Simulation summary

| Compound | Case | Functional | Remark | Relative Gibbs energy of the post-reaction complex (25 °C, separated reactants as zero) [kJ mol⁻¹] |
|---|---|---|---|---|
| cleavage of the Si–N bond of the silicon nitride cluster model SiF₃-NHSiH₃ by HF in aqueous solution | 2 added explicit waters, c(etchant) = 1 mol/L, along the associative path | DLPNO-CCSD(T)/CBS//B3LYP-D4 plus ωB97M-V/SMD solvation | this method missed its lab check | -53.8 |
| the aqueous cleavage of the Si-Ge bond of Si(GeH3)(OH)2-GeH3 (a cluster model of SiGe) by HF | 6 further explicit waters, etchant at 1 mol/L, associative path | LC-ωPBE-D3(BJ)/SMD//B3LYP-D4 | this method missed its lab check | -82.3 |
| neutral aqueous hydrolysis of Ga(OH)₂(H₂O)–AsH₂ (a cluster mimicking GaAs) at the Ga–As bond | hydrolytic cleavage in neat water with 3 additional explicit waters | r²SCAN-D4/SMD//B3LYP-D4 | this method missed its lab check; includes the metal's uptake of water; the metal may hold too few waters | -1.9 |
| neutral aqueous hydrolysis of Si(OSiH₃)(OH)₂–OH (a cluster mimicking SiO₂) at the Si–O bond | 3 additional explicit water molecules, pure water, associative mechanism | r²SCAN-D4/SMD//B3LYP-D4 | this method missed its lab check | 4.0 |
| In–N bond cleavage in In(OH)₂(H₂O)-NH₂ (a cluster model of InN) by OH⁻ in aqueous solution | explicit solvation by 3 extra waters, 1 molar etchant, hydrolytic mechanism | ωB97M-V/SMD//B3LYP-D4 | this method missed its lab check; includes the metal's uptake of water; the metal may hold too few waters | -1.3 |
| aqueous cleavage of the Si-B bond of SiH2(OH)-BH3⁻ (a cluster model of boron-doped silicon) by F⁻ with NH4⁺ | explicit solvation by 3 extra waters, 1 molar etchant in preassociated form, direct channel, not via an adduct | PBE0-D3(BJ)/SMD//B3LYP-D4 | this method missed its lab check | -52.8 |
| Ge–Si bond cleavage in Ge(OH)₃-SiH₃ (a cluster model of SiGe) by NH₂O⁻ in aqueous solution | 3 added explicit waters, c(etchant) = 1 mol/L, along the associative path | r²SCAN-D4/SMD//B3LYP-D4 | this method missed its lab check | -33.0 |
| the aqueous cleavage of the Si-Si bond of Si(OH)F-Si on an edge of a ten-atom cage cut from silicon and capped with H, as on a (100) face (a cluster model of silicon) by acid hydrolysis with H3O⁺ | 3 further explicit waters, etchant at 1 mol/L, associative path | ωB97M-V/C-PCM//B3LYP-D4 | this method missed its lab check; probably too high, as the hydronium must stay beside the bond | -45.9 |
| cleavage of the Si–N bond in the silicon nitride model cluster Si(NHSiH₃)(OH)₂-NHSiH₃ by aqueous HF₂⁻ in the presence of NH₄⁺ | explicit solvation by 3 extra waters, 1 molar etchant in preassociated form, associative channel | ωB97M-V/SMD//B3LYP-D4 | this method missed its lab check | -18.8 |
| cleavage of the Si–N bond of the silicon nitride cluster model SiF₃-N(SiH₃)₂ by H₃PO₄ in aqueous solution | 6 added explicit waters, c(etchant) = 1 mol/L, along the associative path | r²SCAN-D4/SMD//B3LYP-D4 | this method missed its lab check | -17.4 |
| the aqueous cleavage of the Si-N bond of Si(NHSiH3)2(NH2)-NHSiH3 (a cluster model of silicon nitride) by two HF | 3 further explicit waters, etchant at 1 mol/L, its parts already together, associative path | PBE0-D3(BJ)/SMD//B3LYP-D4 | this method missed its lab check | -80.9 |
| Si-Ge bond breaking by F⁻(aq) in SiGe modeled as a SiH₂(GeH₃)-GeH₃ cluster | 2 added explicit waters, c(etchant) = 1 mol/L, along the associative path | PBE0-D3(BJ)/SMD//B3LYP-D4 | this method missed its lab check | -6.3 |